Calculated properties

With DFT (PBEsol), we obtain for monoclinic PdPtAg2O4 (space group P2/m, #10) a polycrystalline shear wave velocity of 1.963 km/s and a θ_D from the mean sound velocity of 279.8 K.
With r2SCAN meta-GGA, we obtain for Hf2TeSe7 (space group Pm) a polycrystalline shear wave velocity of 2.175 km/s and a θ_D from the mean sound velocity of 242.0 K.
With Stillinger-Weber (force field), we obtain for Cd4Zn6TeS3Se6 (space group Pm) a polycrystalline shear wave velocity of 2.531 km/s and a θ_D from the mean sound velocity of 289.7 K.
With r2SCAN meta-GGA, we obtain for Mn2CoBi3S6 (space group C2/m) (remark: doubtful) a polycrystalline shear wave velocity of 1.681 km/s and a θ_D from the mean sound velocity of 203.4 K.
Calculations on monoclinic CsRbIn2O2 (space group Cm, #8) with DFT-LDA yield a polycrystalline shear wave velocity of 1.701 km/s and a θ_D from the mean sound velocity of 194.4 K.
With PET-MAD-S 1.6 (machine-learned potential), we obtain for monoclinic Ca2Sc2AlSe6 (space group C2/m, #12) a polycrystalline shear wave velocity of 2.931 km/s and a θ_D from the mean sound velocity of 333.4 K.
With r2SCAN meta-GGA, we obtain for Pt6Zn2Pb3Sb (space group Pm) a polycrystalline shear wave velocity of 1.630 km/s and a θ_D from the mean sound velocity of 201.3 K.
With r2SCAN meta-GGA, we obtain for monoclinic Ti10PdPt (space group C2/m, #12) a polycrystalline shear wave velocity of 2.547 km/s and a θ_D from the mean sound velocity of 335.7 K.
Calculations on triclinic La8SiGeP4Se2 (space group P-1, #2) with PET-MAD-S 1.6 (machine-learned potential) yield a polycrystalline shear wave velocity of 2.607 km/s and a θ_D from the mean sound velocity of 282.1 K.
With MACE-MPA-0 (machine-learned potential), we obtain for orthorhombic Hf2TiRu4Al (space group Pmmm, #47) a polycrystalline shear wave velocity of 3.138 km/s and a θ_D from the mean sound velocity of 416.8 K.
Calculations on tetragonal Al4Si2SeS (space group I-4, #82) with r2SCAN meta-GGA yield a polycrystalline shear wave velocity of 3.843 km/s and a θ_D from the mean sound velocity of 451.3 K.
With MACE-MPA-0 (machine-learned potential), we obtain for monoclinic Ca3Sn2PbHg3O6Cl6 (space group Cm, #8) a polycrystalline shear wave velocity of 1.691 km/s and a θ_D from the mean sound velocity of 203.7 K.
With DFT (PBEsol), we obtain for tetragonal La2Co2GeSi (space group P4mm, #99) a polycrystalline shear wave velocity of 2.152 km/s and a θ_D from the mean sound velocity of 265.5 K.
With DFT (PBEsol), we obtain for monoclinic K2SrZn2S4 (space group C2/m, #12) a polycrystalline shear wave velocity of 2.132 km/s and a θ_D from the mean sound velocity of 241.9 K.
With DFT (PBEsol), we obtain for orthorhombic Ca3PClIBr (space group Pmmm, #47) a polycrystalline shear wave velocity of 2.748 km/s and a θ_D from the mean sound velocity of 296.1 K.
With r2SCAN meta-GGA, we obtain for rhombohedral TaRuCu3Pt (space group R3m, #160) a polycrystalline shear wave velocity of 2.267 km/s and a θ_D from the mean sound velocity of 319.6 K.
Calculations on monoclinic FePd2Pt2 (space group Cm, #8) with EAM (force field) yield a polycrystalline shear wave velocity of 2.090 km/s and a θ_D from the mean sound velocity of 291.6 K.
Calculations on orthorhombic Ta8Ga2AlGeC4 (space group Imm2, #44) with PET-OMAD-S (machine-learned potential) yield a polycrystalline shear wave velocity of 2.795 km/s and a θ_D from the mean sound velocity of 384.0 K.
Calculations on cubic ScTi3Co16Au4 (space group P-43m, #215) with SevenNet-0 (machine-learned potential) yield a polycrystalline shear wave velocity of 2.049 km/s and a θ_D from the mean sound velocity of 292.4 K.
With PET-OMat-S (machine-learned potential), we obtain for Hf5Zr7Fe2Ni2 (space group C2) a polycrystalline shear wave velocity of 2.104 km/s and a θ_D from the mean sound velocity of 261.9 K.
Calculations on monoclinic Ag4PtCu3 (space group C2/m, #12) with PET-OMat-S (machine-learned potential) yield a polycrystalline shear wave velocity of 1.795 km/s and a θ_D from the mean sound velocity of 242.2 K.
With r2SCAN meta-GGA, we obtain for rhombohedral Rh4Ni (space group R-3m, #166) a polycrystalline shear wave velocity of 3.527 km/s and a θ_D from the mean sound velocity of 493.8 K.
Calculations on In3GaSe4 (space group Pm-3m) with MACE-MPA-0 (machine-learned potential) yield a polycrystalline shear wave velocity of 1.778 km/s and a θ_D from the mean sound velocity of 201.7 K.
With DFT (PBEsol), we obtain for HfSn2GeO8 (space group Cmmm) a polycrystalline shear wave velocity of 3.679 km/s and a θ_D from the mean sound velocity of 540.5 K.